Calculated properties

compound, space group, system, functional, remark, result, lab value
HfZr3Se4Te4, -, 2D form, DFT-PBE, -, E_vac − EF 4.86 eV, -
MgAl2, "P-3m1, #164", "(0001) facet, film thickness 21.5 Å", DFT-PBE, -, density of states within about 0.2 eV of the Fermi energy 0.430 states/eV per atom, -
CdI2-type MgCl2, -, "2D form, 1-layer", HSE06@PBE, -, ionization energy 9.20 eV, -
CoPdNi6Ge4Si4, "Cm, #8", -, rSCAN, doubtful: it includes the strain energy of another functional's geometry, formation energy per atom -0.35 eV per atom, -
ordered Sb2Se1.5Te1.5, -, "arsenic dopant on a selenium site (6-fold site) in a sheet, 1 in every 6 substituted", DFT (LDA), doubtful, net μ_spin per cell 0.306 μ_B; largest atomic spin magnetic moment 0.025 μ_B, -
GaAl2N3, "P3m1, #156", "neutral nitrogen monovacancy (next to 1 Al and 3 Ga), 24-atom host supercell, chemical potentials taken from the elemental phases", SevenNet-l3i5 (machine-learned potential), -, formation energy 4.43 eV, -
LiAgTa2O6, "R32, #155", -, DFT (LDA), -, compression modulus 179 GPa, -
SnSi2Ge3, "P3m1, #156", -, DFT-PBEsol, -, cell length a 4.065 angstrom; unit-cell edge length c 9.958 angstrom; ρ 4.578 g/cm³; avg. NN distance rNN 2.439 angstrom; smallest separation between two non-hydrogen atoms 2.342 angstrom, -
MoReS2Te2, "Imm2, #44", "neutral sulfur monovacancy (next to 2 Mo and 1 Re), 24-atom simulation cell", DFT-PBEsol, -, density of states within about 0.4 eV of the Fermi energy 0.420 states/eV per atom, -
Ni3Al4, "C2/m, #12", "(001) facet, film thickness 9.1 Å", DFT-PBEsol, -, E_vac − EF 4.51 eV, -
CoNi2RuSi8, "P4/mmm, #123", -, RPBE, -, calculated Eg 0.00 eV, -
HfZr2SnO8, "P-1, #2", -, DFT-PBE, -, formation energy per atom -2.92 eV per atom, -
hcp Cu, P63/mmc, "neutral Cu interstitial, 36-atom cell", DFT-PBEsol, -, density of states within about 0.4 eV of the Fermi energy 0.325 states/eV per atom, -
SnGeTe2Se2, -, 2D form, PET-OMat-S (machine-learned potential), -, E_mix (reference: SnGeSe4 and SnGeTe4 sheets of the same type) 29.34 meV atom⁻¹, -
CoNiAs2, "P-3m1, #164", "(11-20) facet, film thickness 3.6 Å", DFT-PBE, -, surface formation energy 0.54 J m-2, -
tetragonal Fe2As, -, "(100) facet, film thickness 3.7 Å", DFT-PBE, -, avg. NN distance rNN 2.393 angstrom; film thickness (nucleus to nucleus) 2.716 angstrom; separation of the closest pair of atoms 2.339 angstrom, -
PtPd2, "P-3m1, #164", "neutral palladium monovacancy (next to 6 Pd and 6 Pt), 24-atom simulation cell", DFT-r2SCAN, -, mean radial shift ⟨Δr⟩ of the defect's first neighbours (negative if inward) -0.031 angstrom; maximum displacement of a host atom from its unrelaxed position 0.067 angstrom, -
Na2Re2AsP, "P4mm, #99", "neutral arsenic monovacancy, 24-atom simulation cell, +3% equibiaxial strain parallel to (001)", DFT-PBE, -, mean radial shift ⟨Δr⟩ of the defect's first neighbours (negative if inward) -0.276 angstrom; maximum displacement of a host atom from its unrelaxed position 0.511 angstrom, -
RuIr, R-3m, "(11-20) surface, 4.1 Å film", DFT-PBEsol, doubtful: it includes the strain energy of another functional's geometry, surface formation energy 3.29 J m-2, -
TaMoSe4, "C2/m, #12", "2D form, 2-layer stack", DFT (LDA), -, calculated Eg 0.00 eV, -
CrAu3, "Pm-3m, #221", "(111) facet, film thickness 4.7 Å", DFT-r2SCAN, doubtful: it includes the strain energy of another functional's geometry, surface formation energy 0.88 J m-2, -
TiNiSi2, Pmm2, -, DFT-PBE, -, density of states within about 0.4 eV of the Fermi energy 0.530 states/eV per atom, -
ordered Mg0.8Zn0.2O, "C2/m, #12", "neutral oxygen monovacancy (next to 5 Mg and 1 Zn), 30-atom host supercell, chemical potentials taken from the elemental phases", DFT-PBEsol, -, formation energy 6.11 eV, -
Ti3CN2, Immm, "(001) surface, 18.0 Å film", DFT-PBEsol, -, density of states within about 0.2 eV of the Fermi energy 0.363 states/eV per atom, -
2H-SnS2, P-3m1, "sheet, 2 layers", vdW-DF-cx, -, ionization energy 6.79 eV, "SnS2 (P-3m1): ionisation energy 6.44 eV (single crystal, 300 K, slight surface contamination, possible band bending, XPS)"
Pt2Li3AgH4, C2, -, PET-OMat-S (machine-learned potential), doubtful, formation energy per atom -0.37 eV per atom, -
PdPtGeSi, Pmn21, -, DFT-PBEsol, -, formation energy per atom -0.60 eV per atom, -
CaGaGeH, "P3m1, #156", "(11-20) facet, film thickness 4.2 Å", DFT-PBE, -, ionization energy 4.06 eV, -
Mo4TeSeS6, -, 2D form, DFT-PBE, doubtful, ionization energy 5.39 eV, -
In2PSb, P3m1, "neutral In-on-Sb antisite (site 2 of 2), 32-atom cell, from the pure elements", DFT-r2SCAN, doubtful, formation energy 1.05 eV, -
In5AlP4As2, P3m1, "neutral In interstitial, 36-atom cell, from the pure elements", DFT-PBEsol, doubtful, formation energy 2.30 eV, -
SnGeSeTe, Pm, -, DFT-PBE, doubtful: the gap is so narrow that the bands may be inverted, average electron effective mass 0.22 m_0, -